First-principles data

When the Lu_Ba defect in BaCuP2O7 (No. 2) (site fraction 1/4) is calculated with HLE16, the total spin magnetic moment of the cell is 2.992 μB and the largest local spin magnetic moment μ_spin is 0.504 μB.

When In4AsNSb2 (No. 6) is calculated with WC (remark: doubtful: it includes the strain energy of another functional's geometry), the ΔE_f is 0.06 eV per atom.